First-principles data

tetragonal Hf2 Si2 Ta1 [P4/mbm, No. 127], (100) surface, 6.8 Å thick
functional: hybrid DFT (HSE06)
remark: doubtful: it includes the strain energy of another functional's geometry
γ_surf: 2.86 J m-2

layered perovskite Sr2RuO4, (100) surface, 9.6 Å thick
functional: hybrid DFT (HSE06)
remark: doubtful: it includes the strain energy of another functional's geometry
γ_surf: 1.13 J m-2

rhombohedral Pt3 Rh1 Sb8 [R-3, No. 148], (0001) surface, 7.4 Å thick
functional: DFT (r2SCAN)
γ_surf: 1.09 J m-2

tetragonal Hf5 Mo1 Ru4 [P4/mmm, No. 123], (101) surface, 6.3 Å thick
functional: hybrid DFT (HSE06)
remark: doubtful: it includes the strain energy of another functional's geometry
γ_surf: 2.91 J m-2

super-Cmcm InSb, (110) surface, 4.3 Å thick
functional: DFT-LDA
remark: doubtful: it includes the strain energy of another functional's geometry
γ_surf: 0.57 J m-2

tetragonal Au1 Nb1 Rh1 [I4mm, No. 107], (100) surface, 8.4 Å thick
functional: DFT (r2SCAN)
γ_surf: 2.39 J m-2

Pd2NiGe4 [R-3m], (11-20) surface, 5.8 Å film
functional: DFT (r2SCAN)
γ_surf: 0.98 J m-2

orthorhombic Co1 Ni5 Pt6 [Cmmm, No. 65], (010) surface, 5.7 Å thick
functional: EAM (force field)
γ_surf: 2.48 J m-2

Ca2Pd2In3 [C2/m], (001) surface, 13.6 Å film
functional: r2SCAN+D3(BJ)-ATM
γ_surf: 1.25 J m-2

baryte (BaSO4), (001) surface, 10.7 Å thick
functional: SevenNet-0+D3(BJ) (machine-learned potential)
γ_surf: 0.51 J m-2

tetragonal Cu1 Fe1 Hf2 [P4/mmm, No. 123], (110) surface, 4.4 Å thick
functional: DFT (r2SCAN)
γ_surf: 1.87 J m-2

orthorhombic Co1 Mn5 [Cmmm, No. 65], (100) surface, 5.2 Å thick
functional: DFT (PBEsol)
remark: doubtful
γ_surf: 3.35 J m-2

orthorhombic In1 La2 [Pnma, No. 62], (010) surface, 11.1 Å thick
functional: DFT (r2SCAN)
γ_surf: 0.81 J m-2

hexagonal Au1 Ge1 La1 [P-6m2, No. 187], (11-20) surface, 8.8 Å thick
functional: DFT (PBEsol)
γ_surf: 1.25 J m-2

TiCo3 [I4/mmm], (100) surface, 5.3 Å film
functional: DFT (r2SCAN)
remark: doubtful: it includes the strain energy of another functional's geometry
γ_surf: 2.50 J m-2

NbRh [Pmma], (100) surface, 13.6 Å film
functional: hybrid DFT (HSE06)
remark: doubtful: it includes the strain energy of another functional's geometry
γ_surf: 2.25 J m-2

orthorhombic As1 Ba4 Br5 [Immm, No. 71], (100) surface, 7.3 Å thick
functional: DFT (r2SCAN)
γ_surf: 0.50 J m-2

monoclinic Hf1 O6 V2 [C2/m, No. 12], (110) surface, 9.7 Å thick
functional: DFT (r2SCAN)
γ_surf: 0.99 J m-2

rhombohedral Ag1 Pd2 Rh1 Sc4 [R-3m, No. 166], (10-10) surface, 5.3 Å thick
functional: DFT (PBEsol)
γ_surf: 1.50 J m-2

tetragonal Al4 Mg5 Zn4 [I4/m, No. 87], (101) surface, 3.8 Å thick
functional: DFT (r2SCAN)
γ_surf: 0.96 J m-2

orthorhombic ordered Ge0.5Si0.5O2 [Cmmm, No. 65], (010) surface, 15.3 Å thick
functional: DFT-LDA
γ_surf: 1.42 J m-2

K2MnH6 [Fm-3m], (110) surface, 5.7 Å film
functional: r2SCAN+SOC
remark: doubtful: it includes the strain energy of another functional's geometry
γ_surf: 0.22 J m-2

rock-salt ScSe [Fm-3m, No. 225], (110) surface, 3.8 Å thick
functional: BEEF-vdW
remark: doubtful: it includes the strain energy of another functional's geometry
γ_surf: 0.76 J m-2

Ni3B [Cmcm], (100) surface, 5.4 Å film
functional: HSEsol
remark: doubtful: it includes the strain energy of another functional's geometry
γ_surf: 2.91 J m-2

ZnTe [Pmmn], (100) surface, 8.6 Å film
functional: DFT (r2SCAN)
γ_surf: 0.28 J m-2
lab value: ZnTe (F-43m): surface energy = 0.56 J/m² ((110) face, fracture energy, fracture experiments)

rhombohedral La1 O2 Y1 [R-3m, No. 166], (11-20) surface, 13.4 Å thick
functional: DFT (r2SCAN)
γ_surf: 0.88 J m-2

orthorhombic Ag2 Cl1 F2 [Fddd, No. 70], (001) surface, 4.7 Å thick
functional: SevenNet-l3i5 (machine-learned potential)
γ_surf: 0.13 J m-2

trigonal ordered Sr0.5Ca0.5AgAs [P-3m1, No. 164], (11-20) surface, 11.1 Å thick
functional: HISS
remark: doubtful: it includes the strain energy of another functional's geometry
γ_surf: 0.81 J m-2

CuPt-ordered InP0.5As0.5, (11-20) surface, 6.3 Å thick
functional: PET-MAD-S 1.6 (machine-learned potential)
γ_surf: 0.69 J m-2

hexagonal Al6 Fe1 Si2 [P-62m, No. 189], (10-10) surface, 17.3 Å thick
functional: BEEF-vdW
remark: doubtful: it includes the strain energy of another functional's geometry
γ_surf: 0.95 J m-2

La3ZnIn2 [P4/mmm], (110) surface, 10.6 Å film
functional: DFT (PBEsol)
γ_surf: 0.84 J m-2

orthorhombic ordered AlAs0.5Sb0.5 [Pmc21, No. 26], (010) surface, 21.7 Å thick
functional: DFT-LDA
γ_surf: 0.66 J m-2